Simulation summary

Task: estimate the rev-vdW-DF2 result for an adatom of Ti on free-standing monolayer 1T-PtSe2 (remark: such values missed their lab check).
Answer: double donor level (2+/+) above Ev -0.51 eV, double donor level (2+/+) below Ec 1.82 eV and absolute (+2/+1) transition level (vacuum level = 0) -6.38 eV

Q: What does DD-RSH-CAM give for the point defect P_{i} in alpha-Ga2O3 in R-3c (remark: a lower state may be missing; an unsure finite-size correction; the host's gap may be too wide; this method missed its lab check)?
A: The transition level (5+/3+) above Ev is 3.33 eV and the transition level (5+/3+) below Ec is 2.58 eV.

Task: estimate the DFT (r2SCAN) result for the point defect Be_{Si} in 4H-SiC (most favourable atomic arrangement for each defect charge) (remark: the spin is unsure; not checked against measurements).
Answer: acceptor ionization energy (0/-) 0.27 eV, pressure coefficient of the energy separation from the VBM up to the (0/-1) level 4 meV/GPa and linear pressure coefficient of E_CBM − ε(0/-1) -2 meV/GPa
In the lab, SiC (6H, P63mc) shows a defect level above the valence band of 420 meV, or 0.42 eV (for Be, 300 to 1000 K, acceptor, Hall data).

Q: What does hybrid DFT (HSE06) give for Ge substitutional at the Se site of freestanding single-layer 2H-MoSe2 (remark: the defect holds the carrier little better than the perfect sheet does; such values missed their lab check)?
A: The double acceptor level (-/2-) above Ev is 2.12 eV, the double acceptor level (-/2-) below Ec is -0.14 eV and the absolute (-1/-2) transition level (vacuum level = 0) is -3.60 eV.

Q: What does hybrid DFT (HSE06) give for interstitial Cu in rutile MgF2 in P42/mnm (remark: a lower state may be missing; less sure for a partly filled d or f shell; the host's gap may be too narrow; this method missed its lab check)?
A: The double donor level (2+/+) above Ev is 3.61 eV, the double donor level (2+/+) below Ec is 5.86 eV, the transition level (+/-) above Ev is 7.90 eV and the transition level (+/-) below Ec is 1.57 eV.

Task: estimate the r²SCAN+rVV10 with HSE06 band edges result for the point defect Mo_{i} in 3R-InSe (remark: a lower state may be missing; less sure for a partly filled d or f shell; a charge may not be stable; an unsure finite-size correction).
Answer: triple donor level (3+/2+) above Ev 0.29 eV and triple donor level (3+/2+) below Ec 0.86 eV

Task: estimate the dielectric-dependent range-separated hybrid r²SCAN result for tellurium interstitial embedded in the layer of an unsupported 2H-WTe2 monolayer (remark: the defect holds the carrier little better than the perfect sheet does; an unsure charge correction; such values missed their lab check).
Answer: double acceptor level (-/2-) above Ev 2.05 eV, double acceptor level (-/2-) below Ec -0.15 eV and absolute (-1/-2) transition level (vacuum level = 0) -3.15 eV

Q: What does DFT (r2SCAN) give for interstitial H next to interstitial O in monoclinic ZrO2 in P21/c (in its lowest form at each charge) (remark: the pair may not be bound; not checked against measurements)?
A: The transition level (-/3-) above Ev is 3.80 eV, the pressure coefficient of the energy separation from the VBM up to the (-1/-3) level is 18 meV/GPa and the linear pressure coefficient of E_CBM − ε(-1/-3) is -17 meV/GPa.

Task: estimate the G₀W₀@r²SCAN + r²SCAN+rVV10 relaxation energies result for the point defect C_{i} in 2H-WSe2 (remark: a lower state may be missing; a charge may not be stable; not converged with the cell's size; not checked against measurements).
Answer: donor level (+/0) above Ev -0.07 eV

Q: What does G₀W₀@r²SCAN + r²SCAN+rVV10 relaxation energies give for the point defect N_{Se} in orthorhombic GeSe (remark: not converged with the cell's size; not checked against measurements)?
A: The acceptor ionization energy (0/-) is 0.17 eV.

Task: estimate the HISS result for Sn_{Ga}-H_{i} in monoclinic InGaZnO4 in P2/m (cation-ordered structure, total magnetic moment 1 μB for q = +1 and 0 μB for q = 0, metastable configuration at q = 0) (remark: one charge is never the lowest (negative U); the pair isn't bound at some charges; this method missed its lab check).
Answer: donor level (+/0) above Ev 3.15 eV and donor ionization energy (+/0) 0.89 eV

Q: What does r²SCAN+rVV10 on r²SCAN geometries give for an extra Rh atom in hydrogenated amorphous silicon carbide (SiC:H) with 42% H (mean over cells' lowest sites) (remark: not checked against measurements; the glass is a bond-switching model; charge or spin leaves the guest in some cells; a charge between them is left out, as it didn't stay on the guest; inside a band)?
A: The transition level (3+/+) above Ev is -0.60 eV.

Q: What does DD-RSH-CAM give for interstitial O in zinc-blende CdS in F-43m (remark: a lower state may be missing; a charge may not be stable; this method missed its lab check)?
A: The transition level (0/2-) above Ev is 2.57 eV and the transition level (0/2-) below Ec is 0.11 eV.

Q: What does dielectric-dependent range-separated hybrid r²SCAN give for Cu on Ga's site in free-standing monolayer GaS (remark: such values missed their lab check)?
A: The double acceptor level (-/2-) above Ev is 3.45 eV, the double acceptor level (-/2-) below Ec is 0.84 eV and the absolute (-1/-2) transition level (vacuum level = 0) is -3.89 eV.

Task: estimate the hybrid DFT (HSE06) result for In on Mo's site in 2H-MoTe2 in P63/mmc (remark: not converged with the cell's size; not checked against measurements).
Answer: donor level (+/0) above Ev 0.18 eV and donor ionization energy (+/0) 1.03 eV

Q: What does rev-vdW-DF2 give for Cl_S in free-standing monolayer 2H-WS2 under 2% biaxial tensile strain (remark: depends on the cell's size; a carrier spreads over the cell; such values missed their lab check)?
A: The donor level (+/0) above Ev is 1.01 eV, the donor ionization energy (+/0) is 0.44 eV and the absolute (+1/0) transition level (vacuum level = 0) is -4.86 eV.

Q: What does hybrid DFT (HSE06) give for the point defect C_{O} in baddeleyite-type HfO2 (O sublattice position coordinated by 3 Hf atoms, mean separation 2.08 Å, total spin magnetization 1 μB (charge state +5), 0 μB (charge state +4)) (remark: it has rearranged away from the named sites; one charge is never the lowest (negative U))?
A: The transition level (5+/4+) above Ev is 1.38 eV and the transition level (5+/4+) below Ec is 4.34 eV.

Q: What does r²SCAN with HSE06 band edges give for the point defect Cu_{Mg} in B1 MgO (remark: not converged with the cell's size; less sure for a partly filled d or f shell; a charge may not be stable; the carriers may be the host's own; the host's gap may be too narrow; this method missed its lab check)?
A: The double donor level (2+/+) above Ev is 0.08 eV and the double donor level (2+/+) below Ec is 6.46 eV.

Task: estimate the DFT (r2SCAN) result for a-In-Ga-Zn-O (In:Ga:Zn = 1:2:1) containing an O_i defect (site with a peroxide configuration at q = 0, O–Ga = 1.87 Å and O–Zn = 2.22 Å on one O, O–Zn = 1.96 Å and O–In = 2.15 Å on the other) (remark: a learned potential made the glass; not checked against measurements, and a related check on crystals missed; one site in one model).
Answer: transition level (0/2-) above Ev 0.85 eV

Task: estimate the hybrid DFT (HSE06) result for S_{Si}-Va_{Si} in diamond cubic Si in Fd-3m (net magnetization 0 μB (q = 0), 1 μB (q = -1)) (remark: the spin is unsure).
Answer: acceptor ionization energy (0/-) 1.05 eV and acceptor level (0/-) below Ec 0.09 eV

Q: What does hybrid DFT (HSE06) give for zinc on the boron site in cubic boron nitride (lowest-energy configuration for each charge state) (remark: not checked against measurements)?
A: The donor level (+/0) above Ev is 0.08 eV, the pressure coefficient of the energy separation from the VBM up to the (+1/0) level is 0 meV/GPa and the linear pressure coefficient of E_CBM − ε(+1/0) is 3 meV/GPa.

Task: estimate the hybrid DFT (HSE06) result for the N-for-O substitution in amorphous In-Ga oxide with 3 In to every 1 Ga (O site originally coordinated by three In atoms at 2.14, 2.19 and 2.28 Å) (remark: a learned potential made the glass; not checked against measurements, and a related check on crystals missed; one site in one model).
Answer: transition level (+/-) above Ev 2.09 eV

Q: What does DD-RSH-CAM give for the point defect As_{F} in alpha-CaF2 (remark: a charge may not be stable; the host's gap may be too wide)?
A: The transition level (4+/3+) above Ev is 6.50 eV, the transition level (4+/3+) below Ec is 6.84 eV, the triple donor level (3+/2+) above Ev is 6.55 eV and the triple donor level (3+/2+) below Ec is 6.79 eV.

Task: estimate the hybrid DFT (HSE06) result for the point defect Cd_{In} in monoclinic InAl7N8 in Cm (atomically ordered alloy) (remark: a lower state may be missing; the host's gap may be too narrow; not checked against measurements).
Answer: donor level (+/0) above Ev 0.48 eV, donor ionization energy (+/0) 4.07 eV, acceptor ionization energy (0/-) 0.99 eV and acceptor level (0/-) below Ec 3.56 eV